Computed values

Q: What does EAM (force field) give for the Pt-Pd compound PtPd5 [P-62m, #189] (remark: without LO-TO splitting)?
A: The top optical phonon is 204 cm-1.

Task: estimate the PBEsol+DMFT result for Ba2MnSeO6 [P4/mmm, #123] (on the lattice of Ba2MnTeO6).
Answer: largest lasting moment of a d shell in the paramagnet 3.978 μB and largest instantaneous moment of a d shell 4.098 μB

Q: What does B1WC give for Ba2SrCaP2O [Cmme, #67] (remark: doubtful: it includes the strain energy of another functional's geometry)?
A: The energy relative to the Immm order is -8.098 meV/atom.

Task: estimate the PBEsol result for titanium manganese boride (TiMn2B4) [Immm, #71].
Answer: density of states within about 0.2 eV of the Fermi level 0.444 states/eV per atom, spin polarisation near the Fermi level 27.04 % and largest spin moment on one atom 1.863 μB

Q: What does HSE06+D3(BJ) give for C10Br8N2 [P21/c] (remark: doubtful)?
A: The mean electron mass is 2.62 m_e.

Q: What does SCAN give for the Ti-Ag-Cu-Al compound TiAgCuAl [F-43m, #216]?
A: The density of states within about 0.2 eV of the Fermi level is 0.438 states/eV per atom and the mean Fermi velocity is 4.907 10⁵ m/s.

Q: What does HSE06 give for nickel tungsten oxide (NiWO4) [P2/c, #13] (spins 90° spiral)?
A: The net moment is 0.00 μB/atom.

Task: estimate the LDA result for Si6CSn4Ge [P1] (-1% biaxial strain in the (010) plane).
Answer: volume 21.2 Å³/atom